* BaLu2S4 (Pnma): r²SCAN mass density 5.93 g/cm³, formation energy with respect to competing phases -76 meV atom⁻¹, cohesive energy 5.65 eV atom⁻¹ [measured: density = 5.99 g/cm³ (CaFe2O4 type, X-ray density)]
* Sc4Ni3Pb4 (R3): r²SCAN mass density 7.94 g/cm³, cohesive energy 3.95 eV atom⁻¹, Fermi-level density of states 0.61 per eV per atom
* V7O13 (P-1): r2SCAN+U mass density 4.66 g/cm³, formation energy with respect to competing phases 4 meV atom⁻¹, Fermi-level density of states 0.08 per eV per atom
* Al3BC (P6_3/mmc): r²SCAN mass density 2.85 g/cm³, formation energy with respect to competing phases 8 meV atom⁻¹, cohesive energy 5.11 eV atom⁻¹
* MgAl2SiN4 (I-42m): r2SCAN+rVV10 mass density 3.22 g/cm³, formation energy with respect to competing phases 42 meV atom⁻¹, cohesive energy 5.67 eV atom⁻¹
* hexagonal ErGaO3: HSE mass density 7.89 g/cm³, formation energy with respect to competing phases 22 meV atom⁻¹
* LaIn2Bi2 (P6_3/mmc): r2SCAN+rVV10 mass density 7.18 g/cm³, formation energy with respect to competing phases 148 meV atom⁻¹, cohesive energy 3.30 eV atom⁻¹, Fermi-level density of states 0.77 per eV per atom
* Heusler ScPd2Al (Fm-3m), no spin: r²SCAN mass density 7.37 g/cm³, Fermi-level density of states 0.466 per eV per atom
* Ti5S8 (C2/m): r²SCAN mass density 3.49 g/cm³, formation energy with respect to competing phases 2 meV atom⁻¹, cohesive energy 5.23 eV atom⁻¹, Fermi-level density of states 0.39 per eV per atom
* Tb2PtGe3 (P6/mmm): r²SCAN mass density 9.78 g/cm³, formation energy with respect to competing phases 6 meV atom⁻¹, Fermi-level density of states 0.32 per eV per atom
* FeTiTe (F-43m): r²SCAN mass density 7.70 g/cm³, formation energy with respect to competing phases 150 meV atom⁻¹, cohesive energy 4.28 eV atom⁻¹
* Ti3V (Fm-3m): r²SCAN mass density 4.79 g/cm³, formation energy with respect to competing phases -6 meV atom⁻¹, cohesive energy 4.69 eV atom⁻¹, Fermi-level density of states 0.90 per eV per atom
* Sr2Zn3Si (Fmmm): r²SCAN mass density 4.53 g/cm³, formation energy with respect to competing phases 34 meV atom⁻¹, cohesive energy 2.46 eV atom⁻¹, Fermi-level density of states 0.39 per eV per atom
* Al4V2O9 (P-3c1): r2SCAN+U+rVV10 mass density 4.34 g/cm³, formation energy with respect to competing phases 36 meV atom⁻¹
* Fe6Co (R-3m): r²SCAN mass density 8.10 g/cm³, formation energy with respect to competing phases 8 meV atom⁻¹, cohesive energy 4.74 eV atom⁻¹, Fermi-level density of states 0.60 per eV per atom
* CaLaCuFeO6 (Pc): r²SCAN mass density 5.91 g/cm³, formation energy with respect to competing phases 7 meV atom⁻¹, cohesive energy 5.43 eV atom⁻¹, Fermi-level density of states 0.15 per eV per atom
* Cr3Rh3S8 (P-1): r²SCAN mass density 5.21 g/cm³, formation energy with respect to competing phases 58 meV atom⁻¹, cohesive energy 4.38 eV atom⁻¹, Fermi-level density of states 0.30 per eV per atom
* NbVSnC (P-3m1), spin-paired calculation: r²SCAN mass density 7.73 g/cm³, cohesive energy 5.92 eV atom⁻¹, Fermi-level density of states 0.514 per eV per atom
* Ta2CoB2 (P4/mbm): r²SCAN mass density 13.16 g/cm³, formation energy with respect to competing phases 18 meV atom⁻¹, cohesive energy 7.31 eV atom⁻¹, Fermi-level density of states 0.31 per eV per atom
* Ti4MnRu3 (P4/mmm): r²SCAN mass density 7.94 g/cm³, formation energy with respect to competing phases 5 meV atom⁻¹, cohesive energy 5.77 eV atom⁻¹, Fermi-level density of states 0.33 per eV per atom
* Sr10MnRu4O20 (I4/m): r²SCAN mass density 5.72 g/cm³, formation energy with respect to competing phases 4 meV atom⁻¹, cohesive energy 5.38 eV atom⁻¹
* CeCr2Si2C (P4/mmm): r²SCAN mass density 6.06 g/cm³, formation energy with respect to competing phases -36 meV atom⁻¹, cohesive energy 5.09 eV atom⁻¹, Fermi-level density of states 0.75 per eV per atom
* Nb2Co3Ga (P63/mmc): r²SCAN mass density 8.72 g/cm³, formation energy with respect to competing phases 55 meV atom⁻¹, cohesive energy 5.20 eV atom⁻¹, Fermi-level density of states 0.70 per eV per atom
* NdRuBr (P-3m1): vdW-DF-cx mass density 6.56 g/cm³, formation energy with respect to competing phases 51 meV atom⁻¹, Fermi-level density of states 0.71 per eV per atom
* Ta2Ni2Be15 (R-3m): r²SCAN mass density 5.96 g/cm³, formation energy with respect to competing phases 18 meV atom⁻¹, cohesive energy 4.59 eV atom⁻¹, Fermi-level density of states 0.27 per eV per atom
* CuMg2GaS4 (I-4): r²SCAN mass density 3.13 g/cm³, formation energy with respect to competing phases 34 meV atom⁻¹, cohesive energy 3.91 eV atom⁻¹
* Lu3AlO6 (R-3): GGA-PBEsol mass density 8.77 g/cm³, formation energy with respect to competing phases 25 meV atom⁻¹
* Y3RuGe2 (Pnma): GGA-PBEsol mass density 6.38 g/cm³, formation energy with respect to competing phases 36 meV atom⁻¹, Fermi-level density of states 0.68 per eV per atom
* AgCrO4 (P-1): r2SCAN+U mass density 4.39 g/cm³, formation energy with respect to competing phases 41 meV atom⁻¹
* LaSiTe3 (P21/c): r2SCAN+rVV10 mass density 5.69 g/cm³, formation energy with respect to competing phases 1 meV atom⁻¹, cohesive energy 4.33 eV atom⁻¹
* Ac3SnI3 (I4_132): r2SCAN+rVV10 mass density 6.59 g/cm³, formation energy with respect to competing phases -11 meV atom⁻¹, cohesive energy 4.11 eV atom⁻¹, Fermi-level density of states 0.39 per eV per atom
* AlWO4 (C2/m): r2SCAN+U mass density 7.67 g/cm³, formation energy with respect to competing phases -18 meV atom⁻¹ [measured: density = 7.69 g/cm³ (single crystal)]